First-principles data

LAK gives cubic GeMo<sub>2</sub>SiV<sub>12</sub> (space group Fm-3, #202) a theoretical bandgap energy of 0.0 eV. HSE06 predicts that monoclinic AlGa<sub>2</sub>InP<sub>3</sub>Sb (space group Pm, #6) has a theoretical bandgap energy of 0.5 eV. HSEsol predicts that a trigonal rubidium iron molybdate(10-10) slab (space group P-3, #147) (14.8 Å thin film) (remark: not the ground state) has a theoretical bandgap energy of 2.4 eV. r2SCAN predicts that AgAu3Al4O8 (space group Imm2) has a theoretical bandgap energy of 1.0 eV. HSE06 gives Ni3CuAl2 (space group Cmmm) a theoretical bandgap energy of 0.0 eV. HSE06 gives a (010) surface slab of MgSc<sub>3</sub>Zn (t<sub>film</sub> ≈ 10 Å, surface ∥ parent {001}_tet) a theoretical bandgap energy of 0.0 eV. In experiments on VSi2 (P6422), the band gap is 0 eV (a metal, no gap). PBEsol+DMFT predicts that C40 VSi2 (space group P6422) has a theoretical bandgap energy of 0.0 eV. HSE06 predicts that orthorhombic CN<sub>7</sub>V<sub>8</sub>W<sub>4</sub>Zr<sub>4</sub> (space group Fmm2, #42) has a theoretical bandgap energy of 0.0 eV. r2SCAN predicts that Zn2SnSe3S (space group Cm) has a theoretical bandgap energy of 1.0 eV. optB88-vdW predicts that tetragonal CrIr<sub>5</sub> (space group P4/mmm, #123) has a theoretical bandgap energy of 0.0 eV. PBE0 predicts that monoclinic K<sub>2</sub>PtSe<sub>2</sub> (space group C2/m, #12) has a theoretical bandgap energy of 2.7 eV. DD-RSH-CAM gives trigonal O<sub>8</sub>Si<sub>3</sub>Sn (space group P3, #143) a theoretical bandgap energy of 8.9 eV.